Computed values

[r²SCAN+SOC] SnGeSi₈C₂ (Cm) (remark: doubtful: it relaxed to a cell whose proportions differ from the given one's by over 8%): ΔEf = 0.38 eV atom⁻¹
[r²SCAN+rVV10] CdNbIr2 (P4/mmm): D(E) averaged from about 0.2 eV below to about 0.2 eV above EF = 0.625 states/eV per atom, average electron speed at the Fermi level = 5.796 10⁵ m/s
[TASK] Al₃GaAs₂PSb (Pm), biaxial ε∥ = +1%, (001) plane: calculated direct band gap = 1.088 eV
[MACE-MPA-0 (machine-learned potential)] chalcopyrite cadmium tin diphosphide (I4̄2d), [001]–[100] shear strain: +6.75% (remark: without LO-TO splitting): ω_max(Γ) = 317 cm-1